First-principles data

HfPtSi2 [Pmn2_1, no. 31], (010) face, d_slab = 17.1 Å | DFT-PBEsol | theoretical energy gap 0.00 eV
Ta2NbSiC4 [P3m1, no. 156] | DFT-HSE06 | theoretical energy gap 0.00 eV